First-principles data

We ran r2SCAN on La2RhGa5 (space group Cmcm) and found that its average QTAIM atomic volume of La is 22.2 Å^3, its average QTAIM atomic volume of Rh is 25.5 Å^3 and its average QTAIM atomic volume of Ga is 19.5 Å^3.
When Cr2As (space group P-62m) is calculated with r2SCAN, the wavelength at the reflectance minimum is 490 nm and the reflectance at the local minimum of the reflection spectrum is 42 %.